Computed values

[r2SCAN+rVV10 shifted to the HSE06 gap] AuInS2 in #49: refractive index along the a axis at 589 nm = 2.57, refractive index for 589 nm light polarised parallel to the b-axis = 2.88, index of refraction for c-polarized light (589 nm) = 2.82
[r2SCAN+U shifted to the HSE06 gap] cobaltomenite (CoSeO3·2H2O): n (λ = 589 nm, E at 24° to c) = 1.72, refractive index for 589 nm light polarised parallel to the b-axis = 1.76, refractive index at 589 nm in a direction 12° from the a axis = 1.81 [measured: refractive index 1.728 (cobaltomenite, at 589 nm, single value for biaxial crystal)]